Computed values

YNi4P2(001) (P4_2/mnm), 8.9 Å film by r2SCAN => density of states within about 0.2 eV of the Fermi level 0.765 states/eV per atom
Co5NiAg2 (Cm) by PBEsol => density of states within about 0.4 eV of the Fermi level 1.056 states/eV per atom, spin polarisation near the Fermi level -67.23 %, largest spin moment on one atom 1.700 μB
ZnTiSiO5 (Cc), Sb(Si) defect, 1 in 4 by TASK => net spin moment of the cell 1 μB, largest spin moment on one atom 0.251 μB
Hf2WIrO8(100) (Cmm2), 10.2 Å film by HSE06 (remark: doubtful: the run may have ended in a false, metastable or unconverged electronic or spin state) => theoretical band gap 0.00 eV
Ta2Si (ditantalum silicide) (I4/mcm), Cd(Si) defect, 1 in 8 by r2SCAN => lattice constant a 6.213 Å, lattice constant c 5.084 Å, mean distance from the doped site to its 10 nearest neighbours 2.702 Å, change in volume per atom 2.149 %
ordered Sn0.1Ge0.9 (I-4m2), Si(Sn) defect, 1 in 5 by LDA => density of states within about 0.4 eV of the Fermi level 0.034 states/eV per atom
Hf2Pt3Pd, slab model of the (110) surface, about 7 Å thick, with Au for the outermost Pd by v2-sregTM => work function 4.54 eV
ordered PbS0.5Se0.5 (Fmmm) by r2SCAN+rVV10 (remark: doubtful) => electron effective mass 0.16 m_e
CdZn3S2Se2 (Cm), Cu substituting for Cd, 1 in 4 by GAM (remark: doubtful: it includes the strain energy of another functional's geometry) => substitution energy 1.64 eV
MgTaIrZn (F-43m), (110) surface, 4.4 Å film by MACE-MPA-0 (machine-learned potential) => surface energy 1.21 J/m2
VMo3 (Fm-3m) by r2SCAN => lattice constant a 6.213 Å
LaYAgCu (P4mm), Zn(Cu) defect, 1 in 8 by PET-OMat-S (machine-learned potential) => substitution energy -0.36 eV
Co7P4 (P-6m2), H(i)^{×} defect, 33-atom cell by HSE06 (remark: doubtful: the cells may be in different spin or electronic states, so their differences needn't come from the stated change) => density of states within about 0.4 eV of the Fermi level 0.208 states/eV per atom, spin polarisation near the Fermi level 16.73 %, net spin moment of the cell 12.41 μB, largest spin moment on one atom 1.542 μB
Nb4GaC2P (P-6m2), V(C)^{×} defect, 32-atom cell, from the pure elements by HSE06 (remark: doubtful: it includes the strain energy of another functional's geometry) => formation energy 2.28 eV
Zr4Ti3SnO16 (Pmm2) by HSE06 => theoretical band gap 3.48 eV
TlSbF6 (thallium hexafluoroantimonate) (C2/m) by TASK => theoretical smallest direct gap 5.976 eV
Mg4SeSTe2 (I-4) by PBEsol => bulk modulus 44 GPa
K16BC15 (P2) by PBEsol (remark: doubtful) => theoretical widest gap near the Fermi level 2.044 eV
Sr3MgIn(010) (Cmcm), 11.0 Å film by r2SCAN => surface energy 0.34 J/m2
Sr4Ag (Pm-3m), N(i)^{×} defect, 35-atom cell by r2SCAN => largest shift of a host atom 0.542 Å
Zr6AgIn (Pm-3), V(In)^{×} defect, 32-atom cell by LDA => density of states within about 0.4 eV of the Fermi level 1.126 states/eV per atom
Ti2TaNbC2 (P3m1) by PBEsol => density of states within about 0.4 eV of the Fermi level 0.730 states/eV per atom
Y3Zn2Al3(010) (Cmcm), 10.5 Å film by PBEsol => theoretical band gap 0.00 eV
Hf3Nb2C3N2, slab model of the (110) surface, about 9 Å thick (on the ordered crystal's own axes), with Ge for the outermost C by PBEsol => theoretical band gap 0.00 eV